Relaxed structures from a DFT study of Co on Al's site in Al7BN8 (Cm)

They can include metastable forms and reference structures, such as a clean host or a free molecule. Learned potentials proposed many of the starting structures, and made any amorphous part.

A periodic cell (Al41B6CoN48, charge -4, atomic moments summing to 2.8 μB), relaxed in r2SCAN with forces of up to 0.37 eV/Å left:
96
Lattice="9.7657 0 0.0055 4.8829 -9.1373 0.0027 -0.0177 0 -10.5579" pbc="T T T"
Al 4.973 -6.084 -10.53
N 12.868 -6.09 -10.52
Al 9.877 -3.057 -10.537
Al 4.843 -2.995 -10.537
N 7.999 -3.036 -10.529
N 2.917 -0.032 -10.479
Al 12.209 -7.607 -9.651
Al 7.336 -1.527 -9.654
N 5.475 -7.612 -9.621
Al 7.37 -7.65 -9.638
N 10.368 -7.547 -9.576
Al 2.503 -4.559 -9.618
N 5.48 -4.552 -9.644
N 10.366 -4.596 -9.64
Al 7.355 -4.525 -9.645
Al 2.52 -1.563 -9.604
N 5.502 -1.578 -9.59
N 10.372 -1.536 -9.618
Al 9.812 -7.666 -7.857
Al 4.921 -7.586 -7.859
Al 9.854 -4.579 -7.861
Al 4.883 -4.523 -7.882
Al 4.894 -1.529 -7.878
Al 9.841 -1.533 -7.854
N 7.892 -7.692 -7.777
N 12.78 -7.545 -7.778
N 7.926 -4.437 -7.796
N 7.923 -1.656 -7.78
N 2.982 -4.842 -7.744
N 2.986 -1.268 -7.723
Al 2.548 -3.047 -7.099
N 5.661 -9.109 -7.01
B 7.325 -9.094 -6.983
B 12.198 -6.153 -6.982
N 5.514 -6.057 -7.002
Al 7.359 -6.067 -6.976
N 10.556 -6.12 -6.986
N 5.726 -3.053 -6.988
N 10.442 -3.055 -7.004
B 7.342 -3.04 -6.995
Al 7.349 -0.031 -6.954
N 5.509 -0.027 -6.946
N 7.839 -9.107 -5.408
N 12.742 -6.128 -5.374
N 7.885 -3.047 -5.39
Al 5.006 -9.13 -5.251
Al 4.872 -6.091 -5.277
N 3.133 -3.064 -5.308
Al 5.008 -3.053 -5.258
Al 9.784 -3.045 -5.288
N 8.002 -6.071 -5.246
Al 9.88 -6.097 -5.244
Al 4.855 -0.003 -5.203
N 8.007 -0.007 -5.224
N 5.515 -7.58 -4.373
Al 2.496 -4.551 -4.392
N 10.377 -4.542 -4.358
Al 2.525 -1.553 -4.385
N 5.505 -1.537 -4.355
N 10.404 -1.548 -4.387
Al 12.251 -7.655 -4.312
Al 7.402 -7.58 -4.328
N 10.379 -7.611 -4.345
N 5.493 -4.598 -4.348
Al 7.374 -4.585 -4.348
Al 7.379 -1.503 -4.328
Al 5.039 -7.61 -2.573
Al 9.824 -4.616 -2.571
N 3.03 -4.506 -2.561
Al 4.936 -4.521 -2.563
N 2.952 -1.804 -2.55
Al 9.927 -1.529 -2.585
Al 4.878 -1.411 -2.553
Al 9.759 -7.741 -2.537
N 12.914 -7.721 -2.517
N 7.835 -7.333 -2.493
N 7.911 -4.645 -2.516
N 8.036 -1.43 -2.534
N 5.994 -0.008 -1.906
B 2.44 -3.087 -1.758
N 0.735 -0.003 -1.755
B 7.319 -6.056 -1.707
N 10.416 -6.139 -1.739
Al 12.264 -6.127 -1.702
N 5.687 -6.043 -1.719
N 10.564 -3.094 -1.741
N 5.53 -2.999 -1.726
Al 7.376 -3.002 -1.7
Al 2.652 -0.016 -1.721
B 7.48 0 -1.729
Co 4.939 -0.001 -0.338
N 2.968 -3.084 -0.22
N 12.85 -9.136 -0.106
N 7.868 -6.067 -0.101
Al 9.778 -6.143 0
Al 0.11 -0.01 -0.009

A periodic cell (Al41B6CoN48, charge -3, atomic moments summing to 1.2 μB), relaxed in r2SCAN with forces of up to 0.39 eV/Å left:
96
Lattice="9.7657 0 0.0055 4.8829 -9.1373 0.0027 -0.0177 0 -10.5579" pbc="T T T"
Al 4.987 -6.084 -10.536
N 12.882 -6.109 -10.533
Al 9.87 -3.059 -10.532
N 8.001 -3.034 -10.536
N 2.891 -0.005 -10.444
Al 12.202 -7.628 -9.678
Al 2.47 -4.621 -9.664
Al 7.353 -4.523 -9.663
Al 7.32 -1.515 -9.681
N 5.48 -7.604 -9.614
Al 7.365 -7.627 -9.619
N 10.377 -7.552 -9.591
N 10.355 -4.604 -9.638
N 5.472 -4.538 -9.641
N 5.495 -1.588 -9.595
Al 2.482 -1.518 -9.619
N 10.362 -1.537 -9.61
Al 9.832 -7.65 -7.878
Al 4.93 -7.599 -7.861
Al 4.943 -4.564 -7.868
Al 9.826 -4.578 -7.865
Al 4.951 -1.49 -7.882
Al 9.812 -1.543 -7.856
N 7.906 -7.738 -7.762
N 12.788 -7.5 -7.783
N 3.02 -4.698 -7.807
N 7.903 -4.446 -7.805
N 7.904 -1.645 -7.786
N 3.025 -1.407 -7.764
N 5.522 -6.081 -6.994
Al 7.368 -6.087 -6.982
N 10.575 -6.096 -6.99
B 12.198 -6.114 -6.993
Al 2.484 -3.057 -6.983
N 10.405 -3.06 -6.99
N 5.692 -3.043 -6.993
B 7.316 -3.031 -6.995
N 0.8 -0.001 -7.015
B 2.449 -0.004 -6.986
N 5.528 -0.002 -6.954
Al 7.364 -0.004 -6.963
N 12.731 -6.106 -5.387
N 7.849 -3.038 -5.391
N 2.978 -0.003 -5.383
Al 4.863 -6.091 -5.276
N 8.012 -6.069 -5.266
N 3.13 -3.073 -5.268
Al 9.746 -3.051 -5.272
Al 0.114 -0.002 -5.255
Al 9.887 -6.104 -5.232
Al 5.005 -3.037 -5.235
Al 4.88 -0.002 -5.234
N 7.998 -0.003 -5.229
N 5.51 -7.586 -4.395
Al 7.383 -7.563 -4.373
Al 2.489 -4.55 -4.359
N 5.491 -4.599 -4.354
Al 7.371 -4.592 -4.356
N 10.374 -4.542 -4.351
Al 2.5 -1.579 -4.374
N 10.394 -1.555 -4.392
Al 12.241 -7.657 -4.308
N 10.35 -7.634 -4.308
N 5.469 -1.506 -4.311
Al 7.36 -1.488 -4.311
Al 5.052 -7.617 -2.586
N 7.836 -7.376 -2.558
Al 9.831 -4.604 -2.566
Al 4.948 -4.536 -2.569
N 2.957 -1.764 -2.559
Al 9.936 -1.525 -2.583
N 12.939 -7.7 -2.537
N 7.921 -4.665 -2.529
N 3.041 -4.479 -2.531
N 8.059 -1.45 -2.542
Al 9.791 -7.714 -2.442
Al 4.91 -1.428 -2.447
N 6.053 -0.002 -1.894
N 5.701 -6.057 -1.731
B 7.32 -6.083 -1.745
N 10.44 -6.105 -1.729
Al 12.281 -6.126 -1.709
B 2.439 -3.059 -1.746
N 10.586 -3.081 -1.726
N 5.556 -3.036 -1.73
Al 7.398 -3.018 -1.711
N 0.741 -0.002 -1.747
Al 2.646 0 -1.689
B 7.507 -0.003 -1.716
Co 9.649 -9.135 -0.505
N 7.863 -6.074 -0.111
N 2.981 -3.069 -0.113
N 7.991 -0.003 -0.116
Al 9.768 -6.162 -0.006
Al 4.886 -2.98 -0.006
Al 0.114 -0.002 -0.004

A periodic cell (Al41B6CoN48, charge -3, atomic moments summing to 2.4 μB), relaxed in r2SCAN with forces of up to 0.29 eV/Å left:
96
Lattice="9.7657 0 0.0055 4.8829 -9.1373 0.0027 -0.0177 0 -10.5579" pbc="T T T"
Al 4.978 -6.084 -10.534
N 12.872 -6.11 -10.527
Al 9.861 -3.058 -10.53
N 7.989 -3.033 -10.53
N 2.923 -0.002 -10.496
Al 12.208 -7.618 -9.657
Al 2.47 -4.619 -9.651
Al 7.325 -1.525 -9.66
N 5.475 -7.612 -9.626
Al 7.368 -7.636 -9.646
N 10.373 -7.547 -9.581
N 10.356 -4.6 -9.637
N 5.474 -4.541 -9.64
Al 7.354 -4.526 -9.649
N 5.489 -1.594 -9.586
Al 2.484 -1.506 -9.648
N 10.357 -1.529 -9.622
Al 9.825 -7.651 -7.864
Al 4.934 -7.602 -7.865
Al 4.946 -4.57 -7.867
Al 9.829 -4.572 -7.863
Al 4.943 -1.491 -7.868
Al 9.816 -1.54 -7.861
N 7.9 -7.736 -7.787
N 12.79 -7.496 -7.78
N 3.026 -4.697 -7.799
N 7.909 -4.448 -7.797
N 7.905 -1.648 -7.784
N 3.019 -1.409 -7.79
N 5.528 -6.087 -6.994
Al 7.373 -6.099 -6.976
N 10.579 -6.089 -6.996
B 12.206 -6.104 -6.987
N 5.696 -3.051 -6.999
N 10.411 -3.054 -6.991
Al 2.49 -3.045 -6.979
B 7.323 -3.04 -6.99
N 0.797 -0.001 -7.03
B 2.447 -0.004 -7.013
Al 7.36 -0.004 -6.959
N 5.522 -0.002 -6.943
N 2.961 -0.003 -5.454
N 12.75 -6.095 -5.391
N 7.867 -3.048 -5.395
Al 4.882 -6.1 -5.272
N 8.015 -6.086 -5.252
N 3.133 -3.056 -5.255
Al 9.765 -3.042 -5.268
Al 0.139 -0.002 -5.258
Al 9.891 -6.088 -5.245
Al 5.009 -3.053 -5.249
Al 4.855 -0.002 -5.205
N 8.021 -0.003 -5.237
N 5.526 -7.591 -4.377
N 10.385 -7.609 -4.353
Al 7.374 -4.599 -4.353
Al 2.492 -4.543 -4.355
N 5.503 -1.532 -4.356
N 10.41 -1.55 -4.374
Al 7.418 -7.606 -4.336
Al 12.258 -7.649 -4.332
N 5.492 -4.604 -4.349
N 10.375 -4.537 -4.345
Al 2.535 -1.537 -4.339
Al 7.377 -1.495 -4.335
Al 5.036 -7.612 -2.58
Al 9.823 -4.614 -2.56
Al 4.94 -4.527 -2.563
Al 9.921 -1.529 -2.577
Al 4.884 -1.424 -2.551
Al 9.766 -7.719 -2.545
N 12.91 -7.714 -2.537
N 7.843 -7.333 -2.493
N 7.912 -4.646 -2.52
N 3.031 -4.497 -2.521
N 2.961 -1.809 -2.497
N 8.029 -1.431 -2.538
N 5.979 -0.004 -1.925
N 0.726 -0.001 -1.754
B 7.317 -6.054 -1.717
N 10.418 -6.135 -1.731
Al 12.263 -6.137 -1.704
N 5.69 -6.046 -1.723
B 2.435 -3.09 -1.717
N 10.574 -3.093 -1.718
N 5.534 -3.005 -1.732
Al 7.379 -3.006 -1.707
Al 2.636 -0.002 -1.729
B 7.463 -0.004 -1.744
Co 9.821 -9.136 -0.342
N 7.86 -6.062 -0.102
N 2.976 -3.081 -0.105
N 7.95 -0.003 -0.119
Al 9.763 -6.149 0
Al 4.878 -2.995 -0.002
Al 0.087 -0.002 -0.016

A periodic cell (Al41B6CoN48, charge -3, atomic moments summing to 3.5 μB), relaxed in r2SCAN with forces of up to 0.27 eV/Å left:
96
Lattice="9.7657 0 0.0055 4.8829 -9.1373 0.0027 -0.0177 0 -10.5579" pbc="T T T"
Al 4.98 -6.093 -10.534
N 12.875 -6.082 -10.522
Al 9.881 -3.05 -10.539
Al 4.84 -3.039 -10.528
N 8.003 -3.043 -10.529
N 2.976 -0.025 -10.546
Al 7.368 -7.652 -9.659
N 5.476 -7.628 -9.634
Al 12.235 -7.592 -9.643
N 10.385 -7.508 -9.576
Al 2.511 -4.555 -9.61
N 5.49 -4.567 -9.64
N 10.377 -4.581 -9.635
Al 7.363 -4.532 -9.635
N 5.518 -1.614 -9.589
Al 2.514 -1.548 -9.631
Al 7.36 -1.542 -9.644
N 10.371 -1.518 -9.632
Al 4.93 -7.591 -7.862
Al 9.856 -4.57 -7.857
Al 4.889 -4.532 -7.876
Al 4.894 -1.552 -7.866
Al 9.846 -1.531 -7.859
N 7.898 -7.695 -7.809
Al 9.814 -7.647 -7.845
N 12.787 -7.536 -7.783
N 7.932 -4.44 -7.792
N 7.928 -1.664 -7.781
N 2.987 -1.266 -7.759
N 2.987 -4.842 -7.741
Al 2.554 -3.043 -7.095
N 5.666 -9.112 -7.02
B 7.327 -9.101 -7.003
N 5.522 -6.065 -7.005
Al 7.367 -6.077 -6.98
N 10.562 -6.113 -6.99
B 12.206 -6.142 -6.98
N 5.735 -3.059 -6.988
B 7.351 -3.046 -6.992
N 10.45 -3.048 -7.007
N 5.514 -0.029 -6.969
Al 7.357 -0.029 -6.969
N 7.84 -9.11 -5.447
N 12.754 -6.121 -5.372
N 7.896 -3.051 -5.386
Al 5.017 -9.13 -5.259
Al 4.886 -6.095 -5.278
Al 5.014 -3.056 -5.26
N 3.139 -3.048 -5.304
Al 9.796 -3.043 -5.288
N 8.007 -6.089 -5.244
Al 9.884 -6.093 -5.25
Al 4.853 -0.004 -5.225
N 8.018 -0.008 -5.241
N 5.517 -7.586 -4.359
N 10.393 -7.617 -4.365
Al 7.379 -4.596 -4.354
Al 2.501 -4.542 -4.395
N 10.382 -4.543 -4.358
Al 2.534 -1.532 -4.376
N 5.517 -1.531 -4.37
Al 7.387 -1.503 -4.351
N 10.405 -1.544 -4.375
Al 12.261 -7.655 -4.339
Al 7.413 -7.606 -4.323
N 5.498 -4.598 -4.348
Al 9.787 -7.694 -2.585
Al 4.992 -7.614 -2.576
Al 9.827 -4.606 -2.577
N 3.03 -4.497 -2.557
Al 4.94 -4.53 -2.568
Al 4.905 -1.455 -2.59
Al 9.878 -1.528 -2.589
N 12.855 -7.734 -2.517
N 7.873 -7.361 -2.462
N 7.912 -4.652 -2.516
N 2.988 -1.776 -2.52
N 7.976 -1.416 -2.53
N 0.69 -0.005 -1.751
Al 2.568 -0.015 -1.77
N 5.841 -0.004 -1.819
B 12.268 -9.136 -1.722
N 5.688 -6.059 -1.726
B 7.329 -6.058 -1.698
N 10.412 -6.131 -1.73
Al 12.259 -6.115 -1.699
B 2.448 -3.084 -1.746
N 10.562 -3.08 -1.745
N 5.524 -3.008 -1.715
Al 7.37 -3.015 -1.696
N 2.966 -3.079 -0.218
N 7.871 -6.068 -0.107
N 7.918 0 -0.12
Co 9.879 -9.134 -0.022
Al 9.777 -6.094 0.006
Al 0.06 -0.009 -0.012

A periodic cell (Al41B6CoN48, charge -1, atomic moments summing to 2.7 μB), relaxed in r2SCAN with forces of up to 0.19 eV/Å left:
96
Lattice="9.7657 0 0.0055 4.8829 -9.1373 0.0027 -0.0177 0 -10.5579" pbc="T T T"
Al 4.869 -3.053 -10.551
Al 4.998 -6.102 -10.538
Al 9.752 -6.088 -10.549
N 12.893 -6.093 -10.539
N 8.01 -3.049 -10.542
Al 9.881 -3.04 -10.534
N 2.988 -0.003 -10.522
Al 12.231 -7.589 -9.653
Al 2.483 -4.608 -9.653
Al 7.366 -4.536 -9.652
Al 7.348 -1.555 -9.656
N 5.472 -7.635 -9.628
Al 7.358 -7.65 -9.639
N 10.384 -7.499 -9.584
N 5.488 -4.566 -9.638
N 10.37 -4.576 -9.635
N 5.501 -1.641 -9.587
Al 2.476 -1.494 -9.641
N 10.355 -1.506 -9.625
Al 4.942 -7.603 -7.858
Al 9.83 -7.623 -7.854
Al 4.95 -4.582 -7.863
Al 9.834 -4.559 -7.86
Al 4.948 -1.518 -7.857
Al 9.824 -1.539 -7.855
N 7.908 -7.743 -7.787
N 12.797 -7.492 -7.79
N 3.03 -4.693 -7.804
N 7.914 -4.451 -7.802
N 7.913 -1.653 -7.793
N 3.027 -1.401 -7.789
N 5.537 -6.092 -6.992
Al 7.378 -6.097 -6.978
N 10.586 -6.081 -7.001
B 12.213 -6.095 -6.997
N 5.703 -3.059 -7.003
Al 2.495 -3.047 -6.981
B 7.33 -3.049 -7
N 10.42 -3.048 -6.988
N 0.813 -0.001 -7.017
B 2.447 -0.004 -7.003
N 5.534 -0.002 -6.991
Al 7.374 -0.003 -6.983
N 12.748 -6.092 -5.394
N 7.865 -3.051 -5.397
N 2.981 -0.004 -5.397
Al 4.88 -6.095 -5.277
N 8.017 -6.091 -5.252
Al 9.894 -6.086 -5.254
N 3.134 -3.051 -5.254
Al 5.011 -3.055 -5.255
Al 9.762 -3.047 -5.273
Al 0.131 -0.002 -5.259
Al 4.881 -0.002 -5.276
N 8.018 -0.003 -5.254
N 5.508 -7.59 -4.363
Al 7.389 -7.588 -4.361
N 10.378 -7.632 -4.367
Al 12.258 -7.647 -4.365
N 5.5 -4.601 -4.354
Al 7.381 -4.603 -4.362
Al 2.498 -4.541 -4.365
N 10.383 -4.54 -4.351
Al 2.505 -1.555 -4.363
N 10.39 -1.55 -4.361
N 5.496 -1.509 -4.369
Al 7.376 -1.496 -4.368
Al 4.962 -7.623 -2.586
Al 9.853 -7.613 -2.573
Al 4.96 -4.559 -2.576
Al 9.842 -4.582 -2.574
Al 4.97 -1.528 -2.575
Al 9.846 -1.518 -2.583
N 12.824 -7.725 -2.536
N 7.93 -7.495 -2.518
N 7.926 -4.699 -2.521
N 3.044 -4.446 -2.523
N 3.046 -1.649 -2.521
N 7.943 -1.419 -2.538
N 5.775 -0.001 -1.849
N 5.714 -6.094 -1.739
B 7.343 -6.099 -1.71
N 10.431 -6.09 -1.715
Al 12.272 -6.097 -1.703
N 5.548 -3.051 -1.716
B 2.46 -3.046 -1.712
Al 7.389 -3.047 -1.706
N 10.596 -3.046 -1.736
N 0.647 -0.002 -1.736
Al 2.493 -0.004 -1.692
B 7.338 -0.003 -1.745
N 7.869 -6.09 -0.122
N 2.986 -3.054 -0.125
N 7.874 -0.003 -0.131
Al 0.012 -0.002 -0.002
Co 5.001 -0.002 -0.008

A periodic cell (Al41B6CoN48, charge +1, atomic moments summing to 0.9 μB), relaxed in r2SCAN with forces of up to 0.21 eV/Å left:
96
Lattice="9.7657 0 0.0055 4.8829 -9.1373 0.0027 -0.0177 0 -10.5579" pbc="T T T"
Al -0.014 -0.007 -10.552
Al 5.014 -6.099 -10.539
N 12.897 -6.097 -10.533
N 8.01 -3.047 -10.531
Al 9.894 -3.047 -10.535
N 3.211 -0.014 -10.527
Co 5.096 -0.034 -10.532
N 10.356 -7.582 -9.671
N 5.507 -7.653 -9.641
Al 7.39 -7.634 -9.635
Al 12.271 -7.581 -9.65
Al 2.48 -4.614 -9.643
N 10.364 -4.607 -9.638
N 5.486 -4.549 -9.633
Al 7.365 -4.536 -9.639
N 5.451 -1.587 -9.613
Al 7.378 -1.57 -9.634
Al 2.509 -1.517 -9.631
N 10.39 -1.496 -9.636
Al 4.954 -7.612 -7.858
Al 4.943 -4.586 -7.854
Al 9.823 -4.561 -7.858
Al 9.836 -1.536 -7.854
N 7.91 -7.746 -7.799
Al 9.81 -7.644 -7.844
N 12.791 -7.495 -7.811
N 3.026 -4.701 -7.802
N 7.909 -4.447 -7.798
N 7.91 -1.653 -7.803
Al 4.921 -1.524 -7.817
N 3.023 -1.405 -7.791
N 5.532 -6.098 -6.996
Al 7.371 -6.093 -6.979
N 10.58 -6.105 -7.034
B 12.213 -6.095 -7.002
Al 2.486 -3.058 -6.977
B 7.328 -3.053 -6.995
N 10.413 -3.051 -6.994
N 5.698 -3.05 -7.011
N 0.816 -0.003 -7.016
B 2.441 -0.009 -6.993
N 5.536 -0.007 -6.997
Al 7.38 -0.005 -6.983
N 12.736 -6.095 -5.402
N 7.853 -3.046 -5.398
N 2.975 -0.002 -5.401
Al 9.757 -9.136 -5.27
Al 4.871 -6.096 -5.279
N 8.017 -6.093 -5.257
Al 9.893 -6.092 -5.264
N 3.134 -3.047 -5.256
Al 9.753 -3.043 -5.278
Al 0.124 0 -5.261
N 8.013 0 -5.258
Al 5.009 -3.048 -5.249
N 5.491 -7.591 -4.355
Al 7.369 -7.582 -4.373
N 10.379 -7.639 -4.356
Al 12.262 -7.648 -4.365
N 5.492 -4.598 -4.359
Al 7.373 -4.604 -4.369
Al 2.491 -4.538 -4.372
N 10.376 -4.542 -4.367
Al 2.487 -1.558 -4.373
Al 7.379 -1.488 -4.366
N 10.372 -1.546 -4.352
N 5.495 -1.491 -4.345
Al 4.972 -7.622 -2.575
Al 9.822 -7.562 -2.592
Al 4.957 -4.559 -2.584
Al 9.839 -4.568 -2.592
Al 4.938 -1.554 -2.578
Al 9.849 -1.507 -2.573
N 12.815 -7.748 -2.511
N 7.922 -7.486 -2.521
N 7.921 -4.69 -2.521
N 3.039 -4.442 -2.523
N 3.038 -1.65 -2.521
N 7.919 -1.379 -2.511
N 5.564 -9.135 -1.697
N 10.605 -9.098 -1.744
B 12.247 -9.122 -1.725
N 5.711 -6.085 -1.738
B 7.332 -6.083 -1.723
N 10.434 -6.076 -1.726
Al 12.275 -6.089 -1.703
B 2.449 -3.055 -1.722
N 5.544 -3.044 -1.709
Al 7.387 -3.043 -1.7
N 10.588 -3.044 -1.738
Al 2.526 0 -1.72
N 7.862 -6.091 -0.126
N 2.974 -3.061 -0.125
N 7.843 -0.008 -0.113
Al 9.746 -6.066 -0.034
Al 4.856 -3.085 -0.012

A periodic cell (Al41B6CoN48, charge +1, atomic moments summing to 2.7 μB), relaxed in r2SCAN with forces of up to 0.12 eV/Å left:
96
Lattice="9.7657 0 0.0055 4.8829 -9.1373 0.0027 -0.0177 0 -10.5579" pbc="T T T"
Al 5.003 -6.098 -10.542
N 12.887 -6.093 -10.535
N 8.003 -3.048 -10.537
Al 9.885 -3.042 -10.539
Al -0.007 -0.002 -10.55
N 3.132 -0.004 -10.475
Co 5.016 0.001 -10.51
Al 12.264 -7.586 -9.66
N 10.331 -7.542 -9.661
N 5.45 -1.597 -9.674
Al 7.384 -1.554 -9.662
N 5.488 -7.642 -9.634
Al 7.358 -7.618 -9.61
Al 2.474 -4.611 -9.643
N 10.36 -4.588 -9.634
N 5.479 -4.549 -9.638
Al 7.358 -4.533 -9.639
Al 2.472 -1.526 -9.612
N 10.368 -1.499 -9.629
Al 4.942 -7.606 -7.855
Al 4.938 -4.586 -7.858
Al 9.822 -4.555 -7.854
N 7.91 -7.737 -7.789
Al 9.81 -7.626 -7.836
N 12.78 -7.493 -7.813
N 3.023 -4.699 -7.803
N 7.906 -4.444 -7.8
N 7.896 -1.651 -7.815
Al 4.927 -1.511 -7.843
Al 9.824 -1.534 -7.85
N 3.028 -1.407 -7.792
N 5.531 -6.095 -6.996
Al 7.372 -6.087 -6.971
N 10.58 -6.095 -7.023
B 12.21 -6.091 -7.001
Al 2.487 -3.056 -6.973
B 7.326 -3.052 -7.002
N 5.696 -3.043 -7.029
N 10.413 -3.045 -6.992
N 0.816 0 -7.019
B 2.443 -0.004 -6.991
N 5.533 -0.001 -7.006
Al 7.375 -0.003 -6.986
N 12.739 -6.098 -5.402
N 7.856 -3.047 -5.404
N 2.979 -0.003 -5.402
Al 4.875 -6.098 -5.279
N 8.022 -6.097 -5.251
Al 9.897 -6.096 -5.253
N 3.139 -3.046 -5.254
Al 5.014 -3.047 -5.257
Al 9.758 -3.044 -5.275
Al 0.132 -0.002 -5.259
Al 4.878 -0.002 -5.278
N 8.02 -0.002 -5.264
Al 12.27 -7.652 -4.366
N 5.502 -7.592 -4.356
Al 7.382 -7.587 -4.365
N 5.498 -4.598 -4.367
Al 7.379 -4.606 -4.37
Al 2.496 -4.539 -4.372
N 10.381 -4.543 -4.363
Al 2.497 -1.557 -4.368
N 5.502 -1.494 -4.353
Al 7.386 -1.491 -4.369
N 10.383 -1.548 -4.352
N 10.386 -7.649 -4.348
Al 4.976 -7.628 -2.578
Al 9.842 -7.592 -2.573
Al 4.961 -4.566 -2.594
Al 9.844 -4.578 -2.59
Al 4.959 -1.553 -2.579
Al 9.859 -1.513 -2.575
N 12.823 -7.75 -2.516
N 7.934 -7.498 -2.508
N 7.926 -4.701 -2.521
N 3.044 -4.444 -2.524
N 3.049 -1.647 -2.512
N 7.942 -1.396 -2.52
N 5.714 -6.091 -1.739
B 7.337 -6.09 -1.719
N 10.437 -6.087 -1.721
Al 12.278 -6.093 -1.708
B 2.453 -3.056 -1.723
N 5.554 -3.056 -1.725
Al 7.395 -3.051 -1.709
N 10.594 -3.05 -1.737
N 0.685 -0.001 -1.7
Al 2.526 -0.004 -1.706
N 5.772 -0.007 -1.731
B 7.388 -0.004 -1.734
N 7.856 -6.091 -0.118
N 2.971 -3.053 -0.122
N 7.874 -0.002 -0.118
Al 9.741 -6.041 -0.03
Al 4.854 -3.1 -0.037

A periodic cell (Al41B6CoN48, charge +1, atomic moments summing to 4.4 μB), relaxed in r2SCAN with forces of up to 0.11 eV/Å left:
96
Lattice="9.7657 0 0.0055 4.8829 -9.1373 0.0027 -0.0177 0 -10.5579" pbc="T T T"
Al 5.002 -6.092 -10.539
N 12.89 -6.093 -10.533
N 8.007 -3.049 -10.536
Al 9.885 -3.05 -10.536
N 3.114 -0.003 -10.533
Co 4.993 -0.002 -10.545
N 5.485 -7.642 -9.636
Al 7.354 -7.621 -9.626
N 10.372 -7.577 -9.626
Al 12.283 -7.589 -9.645
Al 2.483 -4.61 -9.642
N 10.367 -4.6 -9.632
N 5.485 -4.542 -9.634
Al 7.366 -4.534 -9.639
N 5.49 -1.565 -9.629
Al 7.4 -1.554 -9.648
Al 2.471 -1.521 -9.628
N 10.367 -1.499 -9.632
Al 4.947 -7.606 -7.852
Al 4.944 -4.584 -7.855
Al 9.827 -4.557 -7.851
N 7.912 -7.742 -7.802
Al 9.819 -7.63 -7.825
N 12.792 -7.495 -7.801
N 3.028 -4.7 -7.802
N 7.911 -4.444 -7.799
N 7.908 -1.65 -7.804
Al 4.938 -1.511 -7.828
Al 9.829 -1.535 -7.848
N 3.031 -1.402 -7.804
N 5.535 -6.094 -6.995
Al 7.374 -6.088 -6.977
N 10.583 -6.094 -7.018
B 12.214 -6.092 -6.996
Al 2.491 -3.056 -6.979
B 7.331 -3.052 -6.998
N 5.7 -3.046 -7.021
N 10.418 -3.046 -6.991
N 0.82 -0.001 -7.018
B 2.444 -0.004 -6.994
N 5.539 -0.002 -6.992
Al 7.381 -0.003 -6.977
N 12.74 -6.096 -5.398
N 7.857 -3.049 -5.401
N 2.978 -0.003 -5.405
Al 4.874 -6.094 -5.278
N 8.02 -6.095 -5.257
Al 9.896 -6.091 -5.255
Al 5.014 -3.05 -5.257
N 3.138 -3.047 -5.259
Al 9.757 -3.048 -5.274
Al 0.129 -0.002 -5.259
Al 4.876 -0.002 -5.273
N 8.019 -0.002 -5.255
Al 12.265 -7.65 -4.367
N 5.495 -7.59 -4.357
Al 7.374 -7.583 -4.375
N 10.381 -7.644 -4.354
N 5.497 -4.597 -4.359
Al 7.378 -4.605 -4.368
Al 2.496 -4.538 -4.371
N 10.381 -4.544 -4.357
Al 2.49 -1.56 -4.377
N 10.378 -1.55 -4.354
N 5.499 -1.497 -4.356
Al 7.382 -1.493 -4.369
Al 4.963 -7.625 -2.581
Al 9.829 -7.58 -2.59
Al 4.959 -4.563 -2.585
Al 9.841 -4.578 -2.583
Al 4.946 -1.562 -2.592
Al 9.847 -1.516 -2.578
N 12.808 -7.75 -2.514
N 7.924 -7.495 -2.52
N 7.923 -4.7 -2.519
N 3.041 -4.443 -2.521
N 3.04 -1.65 -2.523
N 7.927 -1.394 -2.517
N 5.736 -0.002 -1.759
N 5.71 -6.092 -1.737
B 7.335 -6.089 -1.722
N 10.431 -6.093 -1.714
Al 12.273 -6.093 -1.702
B 2.452 -3.056 -1.724
Al 7.389 -3.05 -1.705
N 5.548 -3.048 -1.715
N 10.593 -3.049 -1.733
N 0.667 -0.002 -1.715
Al 2.498 -0.003 -1.738
B 7.383 -0.003 -1.728
N 7.865 -6.097 -0.119
N 2.982 -3.047 -0.121
N 7.874 -0.003 -0.124
Al 9.754 -6.07 -0.014
Al 4.871 -3.072 -0.015
Al 0.008 -0.003 -0.002
